r2SCAN on HSE06 geometries run on bixbyite In₂O₃ (space group Ia3̄, no. 206), nitrogen substitutional on oxygen paired with a nitrogen substitutional on oxygen, charge +2, spin 1, about C2 symmetry, nucleus: O with 4 In at 2.13 to 2.25 Å, 3.5 Å from the atom with the most spin, mean of 2 alike finished: quadrupolar coupling constant χ of oxygen-17 = 1.70 MHz, Voronoi spin population of the atom = 0.012 electrons
r²SCAN run on Co solute at the Rh(111)∥bcc-Ta(110) CSL interface, lowest-energy site, 1 solute per 0.75 nm², 6:5 coincidence of surface cells, 19.5° rotation, Ta strained -0.4% and -2.4% (remark: an idealized interface, with no sites tried inside the Ta) finished: distance between the cobalt solute and its closest rhodium neighbor = 2.61 Å, Co solute charge from Bader analysis = 0.48 e, μ_Hirshfeld(Co solute) = 2.12 μB, Voronoi volume of the Co solute = 13.5 Å^3
GGA-PBEsol run on low-cristobalite SiO₂(101) (single-silanol coverage: 4.9 nm⁻²), band of the Si-H stretch of SiH bonded to two N and O (one mode per cell) at the reacting site after the step O-SiMe3* + SiH(NMe2)3 → O-SiH(NMe2)2* + SiMe3(NMe2) (earlier: SiMe3(NMe2) binds at O-H and loses NMe2 as HNMe2), 1.6 nm² supercell (remark: such values missed their lab check in r2SCAN+rVV10; the product may have lower forms) finished: harmonic frequency = 2195 1/cm
HISS run on beta-Si₃N₄ (space group P6₃/m, no. 176), hydrogen interstitial paired with a germanium substitutional on silicon, total spin moment of 0 μB in the +1 charge state and 1 μB in the 0 charge state (remark: it has rearranged away from the named sites; one charge is never the lowest (negative U); one vibration describes it poorly; such values missed their lab check) finished: mean number of phonons emitted (Huang–Rhys factor) on relaxing in charge state +1 from the charge 0 geometry = 73, effective vibrational energy ħΩ of the charge +1 state along the +1/0 configuration coordinate = 46 meV, effective vibrational energy ħΩ of the charge 0 state along the +1/0 configuration coordinate = 40 meV, emission FWHM at 0 K for hole capture in charge state 0 = 0.44 eV
r2SCAN + T-matrix and Boltzmann transport run on AlN, cobalt substitutional on aluminum, defect conc. 1E20/cm3, q = +1, 5 unpaired e⁻, excl. free-carrier scattering (remark: this method missed its lab check on dopants that give free carriers; the defect's scattering is probably a little low; leaves out scattering by the defect's spin or reorientation) finished: defect contribution to the mean phonon scattering rate at 2 THz = 0.29 ns⁻¹, defect contribution to the mean phonon scattering rate at 3 THz = 1.8 ns⁻¹, defect contribution to the mean phonon scattering rate at 4 THz = 7.9 ns⁻¹, defect contribution to the mean phonon scattering rate at 6 THz = 120 ns⁻¹, defect contribution to the mean phonon scattering rate at 8 THz = 81 ns⁻¹, defect contribution to the mean phonon scattering rate at 12 THz = 95 ns⁻¹
HISS run on HfZrO₄ (space group Pc, no. 7), rhodium substitutional on hafnium, N↑ − N↓ equivalent to 1 μB at q = -4 and 0 μB at q = -5, higher-lying local minimum at q = -4 (remark: it has rearranged away from the named sites; one charge is never the lowest (negative U); this method missed its lab check) finished: ε(4−/5−) − Ev = 5.49 eV, Ec − ε(4−/5−) = 1.01 eV
GGA-PBEsol run on intergranular Sc in bcc Mo (Σ19 (116)[11̄0] symmetric tilt boundary), 1.63 solute atoms/nm² (remark: the same calculation in r2SCAN missed its lab check) finished: solute segregation energy from its most stable site in bulk Mo to the most favourable segregation site (negative for exothermic segregation) = -1.25 eV
HSE run on an O vacancy with added 2 H near the interface of SiO2 on Si(001) (model 3), 5.6 Å into the amorphous SiO2 from interface 1 (remark: one site in one model; one charge is only metastable; the passivant doesn't stay bonded at the defect; includes a wider rearrangement of the stack; its depth differs with its charge; this method missed its lab check) finished: ε(+2/0) − E_VBM, Si = -1.39 eV